Simulation summary

We ran r2SCAN on CuZrGe [Pnma] and found that its bulk modulus is 145 GPa.
When a $\mathrm{In_{Sn}}$ center in Sn$_{3}$HgMg$_{2}$I$_{12}$ [P$\bar{1}$] is calculated with the study of a defect (r²SCAN+rVV10, against HSE06's band edges, with one trapped carrier's self-interaction removed), the dopant's formation energy in mid-gap is 0.50 eV.
We ran r²SCAN+rVV10 on BaGaThN3 [C2/c] and found that its computed band gap is 2.5 eV.
We ran r²SCAN+rVV10 on PtBiTe [P2$_{1}$3] and found that its bulk modulus is 100 GPa.
When the (111) face of ScLuSr$_{3}$O$_{6}$ [Cmcm] is calculated with r2SCAN, the surface energy is 0.8 J/m².
We ran r2SCAN on Ni$_{6}$HfSi$_{4}$ [P$\bar{6}$m2] and found that its mean energy of a set of vacancies is 1.29 eV.
We ran r2SCAN on ScCdCuS$_{3}$ [R3m] and found that its binding energy of a hydrogen-like donor is 187.4 meV, its orbital radius of a hydrogen-like donor is 2.5 Å and its static permittivity that screens a point charge is 14.9.
When NiCaSi$_{2}$O$_{6}$ clinopyroxene is calculated with r²SCAN+U, the largest atomic moment is 1.73 μB, the magnetisation is 0.00 T and the lead of parallel spins over the best other order is -2 meV per magnetic atom.
We ran r²SCAN+U+rVV10 on Re$_{2}$TiNi$_{2}$TeO$_{14}$ [R3] and found that its computed least direct gap is 3.07 eV and its computed band gap with spin-orbit coupling is 2.90 eV.
We ran evGW0 on GaLa$_{2}$N$_{3}$ [C2/c] and found that its computed band gap is 2.8 eV.
When AlZr [P6$_{3}$/mmc] is calculated with r2SCAN, the mean energy of a set of vacancies is 1.91 eV.
When the (10$\bar{1}$4) face of ordered ScAs$_{0.5}$P$_{0.5}$ [R$\bar{3}$m] (slab: large) is calculated with BEEF-vdW, on RPBE's structures, the adsorption energy of O by BEEF-vdW is -0.09 eV.
When Ta$_{2}$TiSi$_{6}$ [P6$_{2}$22] is calculated with r²SCAN+rVV10, the density is 7.52 g/cm³, the energy above competing phases is -10 meV/atom, the cohesive energy is 6.14 eV/atom and the states at Fermi level is 0.20 per eV per atom.
We ran r2SCAN on WCaB$_{4}$ [Cmmm] and found that its volume is 11 Å³ per atom.
We ran r²SCAN+rVV10 on BiPt$_{5}$Pd$_{4}$ [I4/mmm] and found that its computed band gap is 0.0 eV.
We ran r²SCAN+rVV10 on GaBeHgCuTe$_{4}$ [I$\bar{4}$] and found that its bulk modulus is 54 GPa.